Computed values

According to r2SCAN+rVV10//rev-vdW-DF2, the reaction CCCCC* → CCC* + C2* on Ru(10-15) (remark: the same calculation in rev-vdW-DF2 missed its lab check) has a forward barrier E_a,fwd, referenced to the adsorbed reactant of 0.74 eV. At the r2SCAN+rVV10//rev-vdW-DF2 level, the CHCCCHCHC* fragmentation step giving CCHCHC* + CHC* on an Rh(211) slab (remark: the same calculation in rev-vdW-DF2 missed its lab check; the slab's lower magnetic state isn't used) shows a forward barrier E_a,fwd, referenced to the adsorbed reactant of 1.03 eV. According to rev-vdW-DF2, scission of Ti(CH₃)* into Ti(CH₂)* and H* on γ-TiAl(110) terminated by Al (remark: this method missed its lab check; the barrier may be too low, as DFT didn't follow the whole path) has a forward barrier E_a,fwd, referenced to the adsorbed reactant of 0.79 eV. According to optB88-vdW//rev-vdW-DF2, the surface reaction CpH_ads → Cp_ads + H_ads on CoSi₂(111) with Si termination (remark: the same calculation in rev-vdW-DF2 missed its lab check) has a forward barrier E_a,fwd, referenced to the adsorbed reactant of 0.92 eV and a transition-state energy referenced to the vapour-phase reactant of -0.03 eV. According to optB88-vdW//rev-vdW-DF2, CH₃CH* → CH₃C* + H* on the Si-terminated Mo₃Si(110) surface (remark: the same calculation in rev-vdW-DF2 missed its lab check) has a forward barrier E_a,fwd, referenced to the adsorbed reactant of 0.45 eV. According to optB88-vdW//rev-vdW-DF2, the splitting of the cyclic adsorbate CH₂CH₂CHCHCH into adsorbed CpH and one hydrogen adatom on the aluminum-terminated (100) facet of RuAl (remark: the same calculation in rev-vdW-DF2 missed its lab check) has a forward barrier E_a,fwd, referenced to the adsorbed reactant of 1.23 eV. According to optB88-vdW//rev-vdW-DF2, the reaction Al(acac)(CH3)* → Al(acac)* + CH3* on Al/Ni-terminated NiAl(110) (acac: acetylacetonate) (remark: the same calculation in rev-vdW-DF2 missed its lab check) has a forward barrier E_a,fwd, referenced to the adsorbed reactant of 0.93 eV. At the RPBE//rev-vdW-DF2 level, the reaction MoCp(CO)2(NO)* → Mo(cyclo[CCHCHCHCH])(CO)2(NO)* + H* on Mo(111) (remark: the barrier may be too low, as DFT didn't follow the whole path; it probably has a faster way to split) shows a forward barrier E_a,fwd, referenced to the adsorbed reactant of 0.99 eV and a transition-state energy referenced to the vapour-phase reactant of -1.67 eV. At the r2SCAN+rVV10//rev-vdW-DF2 level, the bond-breaking step that turns adsorbed CoH(PF₃)₂ into adsorbed Co(PF₃)₂ plus hydrogen adatom on Al/Co-terminated CoAl(110) (remark: the same calculation in rev-vdW-DF2 missed its lab check; the saddle has no imaginary mode on a rigid slab; the slab's lower magnetic state isn't used) shows a forward barrier E_a,fwd, referenced to the adsorbed reactant of 0.19 eV. At the optB88-vdW//rev-vdW-DF2 level, SiBr₃I* → SiBr₂I* + Br* on the Si-terminated tetragonal MoSi₂(112) surface (remark: the same calculation in rev-vdW-DF2 missed its lab check; an adsorbate has partly split) shows a forward barrier E_a,fwd, referenced to the adsorbed reactant of 0.10 eV. According to optB88-vdW//rev-vdW-DF2, CH₂N* → HCN* + H* on the Al-terminated Al₃Ta(110) surface (remark: the same calculation in rev-vdW-DF2 missed its lab check) has a forward barrier E_a,fwd, referenced to the adsorbed reactant of 1.58 eV. According to optB88-vdW//rev-vdW-DF2, breakdown of CH₃NH₂ already adsorbed on Co/Si-terminated CoSi(100) into CH₃* and NH₂* (remark: the same calculation in rev-vdW-DF2 missed its lab check; only an estimate, as no saddle converged) has a forward barrier E_a,fwd, referenced to the adsorbed reactant of 1.82 eV and a transition-state energy referenced to the vapour-phase reactant of 0.37 eV. At the rev-vdW-DF2 level, the dissociation of Ta(NH₃)I₃* into Ta(NH₃)I₂* and I* on N-terminated ε-TaN(10-11) (remark: this method missed its lab check; the saddle has no imaginary mode on a rigid slab) shows a forward barrier E_a,fwd, referenced to the adsorbed reactant of 0.04 eV. At the r2SCAN+rVV10//rev-vdW-DF2 level, the CH₃CH* fragmentation step giving CH₃* + CH* on an W(110) slab (remark: the same calculation in rev-vdW-DF2 missed its lab check) shows a forward barrier E_a,fwd, referenced to the adsorbed reactant of 0.93 eV. According to rev-vdW-DF2, the reaction SiCl2I2* → SiCl2I* + I* on Si-terminated ZrSi2(021) (axes c < a < b) (remark: this method missed its lab check; the saddle is mainly another motion than the bond's breaking) has a forward barrier E_a,fwd, referenced to the adsorbed reactant of 0.00 eV and a transition-state energy referenced to the vapour-phase reactant of -0.77 eV. At the RPBE//rev-vdW-DF2 level, CH₃NHCH₂(a) → CH₃NHCH(a) + H(a) on the Ir(111) facet shows a forward barrier E_a,fwd, referenced to the adsorbed reactant of 0.56 eV. According to optB88-vdW//rev-vdW-DF2, the reaction CCHCH2O* → CCHCHO* + H* on Co(0001) (remark: the same calculation in rev-vdW-DF2 missed its lab check) has a forward barrier E_a,fwd, referenced to the adsorbed reactant of 0.84 eV. According to rev-vdW-DF2, the dissociation of Mo(NH)(OH)Cl₂* into Mo(NH)Cl₂* and OH* on Mo/N-terminated β-Mo₂N(001) (remark: this method missed its lab check; the program warned about an electronic state) has a forward barrier E_a,fwd, referenced to the adsorbed reactant of 1.18 eV. At the r2SCAN+rVV10//rev-vdW-DF2 level, SiBr₂Cl₂* → SiBrCl₂* + Br* on the Si-terminated TaSi₂(10-12) surface (remark: the same calculation in rev-vdW-DF2 missed its lab check) shows a forward barrier E_a,fwd, referenced to the adsorbed reactant of 0.45 eV and a transition-state energy referenced to the vapour-phase reactant of -0.03 eV. At the rev-vdW-DF2 level, the reaction Ni(cyclo[CCHCHCHCH])* → Ni* + cyclo[CCHCHCHCH]* on Ni-terminated δ-Ni2Si(100) (axes b < a < c) (remark: this method missed its lab check; the saddle has no imaginary mode on a rigid slab) shows a forward barrier E_a,fwd, referenced to the adsorbed reactant of 0.71 eV. At the optB88-vdW//rev-vdW-DF2 level, the bond-breaking step that turns adsorbed Ti(NH)F₂ into adsorbed TiNF₂ plus hydrogen adatom on N/Ti-terminated TiN(100) (remark: the same calculation in rev-vdW-DF2 missed its lab check) shows a forward barrier E_a,fwd, referenced to the adsorbed reactant of 1.24 eV. According to optB88-vdW//rev-vdW-DF2, the reaction Ni(CH2CCH2)* → Ni* + CH2CCH2* on Si-terminated NiSi2(111) (remark: the same calculation in rev-vdW-DF2 missed its lab check; the saddle has no imaginary mode on a rigid slab) has a forward barrier E_a,fwd, referenced to the adsorbed reactant of 0.21 eV. According to rev-vdW-DF2, the bond-breaking step that turns adsorbed NHN into adsorbed N₂ plus hydrogen adatom on Hf/N-terminated HfN(100) (remark: this method missed its lab check; the program warned about an electronic state) has a forward barrier E_a,fwd, referenced to the adsorbed reactant of 0.89 eV. At the rev-vdW-DF2 level, MoOCl* → MoCl* + O* on the Si-terminated Mo₅Si₃(110) surface (remark: this method missed its lab check; the saddle has no imaginary mode on a rigid slab) shows a forward barrier E_a,fwd, referenced to the adsorbed reactant of 0.21 eV.